With BEEF-vdW on rev-vdW-DF2 geometries, we obtain for an ordered monolayer of the phosphonic acid C4H11O3P (R-PO(OH)2 → RPO3H* + ½ H2, R = butyl) on bare Co(0001) substrate (remark: this kind of calculation missed its lab check) a molecular areal density of lowest energy per molecule (candidates 3.17, 3.81 and 4.76) of 4.76 molecules/nm². Calculations on an ordered monolayer of the phosphonic acid C8H19O3P (R-PO(OH)2 → RPO3H* + ½ H2, R = octyl) on bare Cu(111) substrate with optB88-vdW on rev-vdW-DF2 geometries (remark: this kind of calculation missed its lab check) yield a molecular areal density of lowest energy per molecule (candidates 3.64, 4.55 and 5.21) of 4.55 molecules/nm². With r2SCAN+rVV10 on rev-vdW-DF2 geometries, we obtain for an ordered monolayer of the phosphonic acid C8H19O3P (R-PO(OH)2 → RPO3* + H2, R = octyl) on bare TiN(100) (remark: this kind of calculation missed its lab check) a molecular areal density of lowest energy per molecule (candidates 3.2, 3.74 and 4.48) of 3.20 molecules/nm². With optB88-vdW on rev-vdW-DF2 geometries, we obtain for an ordered monolayer of the alcohol C18H38O (R-OH → RO* + H*, R = octadecyl, H* on a surface anion) on clean Cu2O(111) (remark: this kind of calculation missed its lab check; a non-stoichiometric surface may be more stable; at one density or more, not every molecule is bonded to the surface; at one density or more, protons moved, so the layer isn't quite the equation's product; at one density or more, includes a rearrangement of the surface) an energetically most favourable coverage on a per-molecule basis, of 3.23 and 4.84 of 3.23 molecules/nm².